Calculated properties

monoclinic HfO$_2$ (P2$_1$/c, no. 14), Nb$_\text{Hf}$-N$_\text{i}$, charge -1, spin 1/2, about C1 symmetry, nucleus: Nb with 7 O at 2.00 to 2.33 Å and 1 N at 2.10 Å, part of the defect and with the most spin | r²SCAN on HSE06 geometries (remark: transition-metal guests' couplings missed their lab check; this charge is never the stable one; the orbital term is left out, and may be large; in a test radical the isotropic part was over 25% off the all-electron value) | axial part (A∥ − A$_{iso}$)/2 of the niobium-93 hyperfine tensor: -81.4 MHz